Q: What does WC give for FH2RbSr (space group P4/mmm, #123)?
A: The enthalpy of formation is -1.52 eV/atom.

Task: estimate the r²SCAN result for AgIrPt2 (space group Pmmm, #47).
Answer: average volume per atom 15.4 A^3/atom

Q: What does LDA give for Ag2HfP2 (space group P-3m1)?
A: The lowest optical phonon frequency at Γ (imaginary shown as negative) is 83.83 cm⁻¹.

Q: What does vdW-DF3-opt2 give for AuBaSiZn2 (space group I4mm, #107)?
A: The lowest optical phonon frequency at Γ (imaginary shown as negative) is 78.98 cm⁻¹.

Task: estimate the HISS+SOC result for YScAl6 (space group P-6m2).
Answer: computed band-gap energy 0.00 eV

Q: What does GGA-PBEsol give for FeNiSi2Zr (space group I-4m2, #119) (remark: without LO-TO splitting)?
A: The highest optical phonon frequency at Γ is 509 cm⁻¹.

Q: What does TM give for Cs2AcLaS4 (space group P2/m)?
A: The average volume per atom is 33.2 A^3/atom.

Q: What does HSE give for Cd4S3SeTe2Zn2 (space group C2, #5) (-4.5% (001) biaxial strain)?
A: The computed direct gap E_g,dir is 1.550 eV, the strain energy per atom is 21.71 meV per atom and the mean in-plane normal stress in the tension-positive convention is -2.978 GPa.

Q: What does LC-ωPBE give for AlKO4Zn2 (space group I-42m, #121)?
A: The computed direct gap E_g,dir is 9.363 eV.

Task: estimate the PBEsol+DMFT result for Sr2Mn3As2O2 (space group I-4m2) (on the lattice of Ba2Mn3As2O2).
Answer: largest persistent d-electron local moment in the paramagnet 4.676 μ_B and largest unscreened (instantaneous) d-shell local moment 4.707 μ_B

Task: estimate the HSE result for AlAu4Ti (space group Cmmm, #65).
Answer: lowest optical phonon frequency at Γ (imaginary shown as negative) 36.41 cm⁻¹

Task: estimate the r2SCAN+D4 result for Cl2SSr2 (space group R-3m, #166).
Answer: average volume per atom 30.1 A^3/atom